Ir$_2$NiO$_6$ (iridium nickel oxide) (space group P4$_2$/mnm, #136), (101) surface, 8.0 Å thick film by BEEF-vdW (remark: doubtful) -> work function 6.5 eV
Ca-Pd-Sn compound CaPd$_2$Sn, slab cut parallel to the (100) plane, about 8 Å thick, orientation given in the ordered crystal's axes, with germanium in place of the outermost tin by DFT-r2SCAN -> work function 3.1 eV
yttrium pentaphosphide (space group P2$_1$/m, #11), (001) surface, 15.5 Å thick film by GAM -> work function 3.7 eV
CaTaGe (calcium tantalum germanide) (space group P4/nmm, #129), (101) surface, 10.8 Å thick film by optPBE-vdW -> work function 2.8 eV
TaPdNiTe3 (space group P21/m), sheet, 2 layers by N12 -> work function 4.3 eV
Sr-Pd-In compound Sr$_2$PdIn$_2$, slab cut parallel to the (001) plane, slab thickness of about 11 Å, surface indexed in the ordered cell by TASK -> work function 2.7 eV
CaCoSi (calcium cobalt silicide) (space group P4/nmm, #129), (100) surface, 17.4 Å thick film by MS-PBEl -> work function 3.2 eV
Bi$_2$AsSe (space group R$\bar{3}$m, #166), (11$\bar{2}$0) surface, 10.2 Å thick film by DFT (LDA) -> work function 4.5 eV
AgIn5 (space group Cmmm), (010) surface, 6.5 Å film by DFT (LDA) -> work function 4.4 eV
Hf$_2$AlB$_6$ (hafnium aluminum boride), slab cut parallel to the (10$\bar{1}$0) plane, ~9 Å slab cut parallel to {11-20} of the hexagonal parent structure, with Nb occupying the outermost Hf sites by DFT-PBEsol -> work function 4.8 eV
BaPtZn (space group P63/mmc), (11-20) surface, 4.4 Å film by r2SCAN+SOC (remark: doubtful) -> work function 2.5 eV
ScAu2Zn2Ga (space group P-3m1), (11-20) surface, 8.9 Å film by DFT-PBEsol -> work function 4.3 eV
SrRu$_2$O$_6$ (strontium ruthenium oxide) (space group P$\bar{3}$1m, #162), (10$\bar{1}$1) surface, 13.5 Å thick film by DFT-PBEsol -> work function 4.9 eV
Zr$_3$Ta$_2$C$_5$ (zirconium tantalum carbide), slab cut parallel to the (100) plane, ~14 Å thick ({211} of the parent cubic lattice) by DFT-HSE06 -> work function 4.6 eV
ordered MoS$_{1.4}$Se$_{0.2}$Te$_{0.4}$, iodine substituting for tellurium (site 2 of 2) in a sheet, 25% I doping by DFT-PBEsol (remark: doubtful) -> work function 4.2 eV
Ta-Rh compound Ta$_5$Rh (space group Cmmm, #65), (010) surface, 20.3 Å thick film by DFT-r2SCAN -> work function 4.8 eV